Computed values

At the r2SCAN+SOC level, monoclinic Pd8Zn2Sb (C2/m, No. 12) shows a calculated E_g of 0.0 eV.

According to vdW-DF-cx, S_B in AlB2-type ZrB2 (on 1 of 16 sublattice sites) has a DOS within ~0.4 eV of E_F of 0.264 states/eV per atom.

At the GAM level, Fe substituting for Rh in Hf3Rh2In3 (P-62m) (1 in 6) (remark: doubtful) shows a substitution energy E_sub of 1.6 eV.

At the MS-PBEl level, the (100) surface of FeIr2Pt (I-4m2) (7.6 Å film) shows a DOS within ~0.2 eV of E_F of 0.946 states/eV per atom, a spin polarisation of the electronic states near the Fermi level of -11.94 % and a largest local spin magnetic moment μ_spin of 3.217 μB.

At the WC level, monoclinic Mg5NiO6 (C2/m, No. 12) shows a calculated widest band gap in the vicinity of the Fermi level of 1.566 eV and a calculated electronic gap between occupied and empty levels of 1.566 eV.

At the hybrid DFT (HSE06) level, the (11-20) surface of CsCaInBr6 (P312) (10.8 Å film) shows a VBM depth below vacuum of 7.4 eV.

According to r2SCAN+D3(BJ), an isolated sheet of orthorhombic CuGeO3 (2-layer stack) (remark: not the ground state) has a VBM depth below vacuum of 6.7 eV.

According to hybrid DFT (HSE06), neutral F_i in trigonal CsLiHgF6 (P312, No. 149) (27-atom supercell) (remark: doubtful: the cells may differ in a second way, such as a distortion that only some of them made, so their differences needn't come from the stated change) has a DOS within ~0.4 eV of E_F of 0.287 states/eV per atom.

At the DFT (r2SCAN) level, hexagonal Hg4N2ICl (P6_3/mmc, No. 194) shows a formation enthalpy of 0.1 eV per atom.

According to hybrid DFT (HSE06), a monoclinic In2HfCl2Br4(0 0 1) slab (C2/m, No. 12) (slab thickness = 11.9 Å) has a calculated E_g of 3.8 eV.

At the hybrid DFT (HSE06) level, an orthorhombic BaSiO3(0 0 1) slab (slab thickness = 18.7 Å) shows an avg. NN distance r_NN of 1.819 Å, a height difference between the highest and lowest nuclei in the film of 16.58 Å and a minimum distance between any two atoms of 1.587 Å.

At the DFT (PBEsol) level, a hexagonal Zr6CuTe2(10-10) slab (P-62m, No. 189) (slab thickness = 19.7 Å) shows a surface formation energy of 1.5 J/m².

According to vdW-DF3-opt1, T′-La2CuO4 (I4/mmm, No. 139) (remark: doubtful: a missing or small moment may come from starting with too little spin, or none) has a DOS within ~0.4 eV of E_F of 0.263 states/eV per atom.

According to rVV10, monoclinic InSbSTe2 (Pm, No. 6) has a formation enthalpy of -0.3 eV per atom.

According to PET-MAD-S 1.6 (machine-learned potential), Pb2OPo (P4/nmm) has a volume per atom of 29 A^3/atom.

At the PBEsol+D3(BJ) level, tetragonal ZnCuS2 (P-4m2, No. 115) (remark: doubtful: the average over energy may be far from the value at the Fermi level itself, and can even change the other way) shows a DOS within ~0.4 eV of E_F of 0.553 states/eV per atom.